Calculated properties

[PBEsol+U] rhombohedral CrSbF6 (space group R-3), keeping the MoSbF6 lattice: highest spin magnetic moment among all atomic sites = 2.839 μB
[mTASK] stibivanite (Sb2VO5) (space group C2/c), spins ferromagnetic: highest spin magnetic moment among all atomic sites = 1.214 μB
[HSE06] Mg2VO3 (space group Immm), +2% uniaxial strain along [010]: highest spin magnetic moment among all atomic sites = 2.587 μB, strain energy = 3.372 meV per atom, longitudinal stress in uniaxial tension (+) or compression (−) = 5.678 GPa
[PBEsol] monoclinic BaMnAs2O8 (space group C2/m): highest spin magnetic moment among all atomic sites = 2.663 μB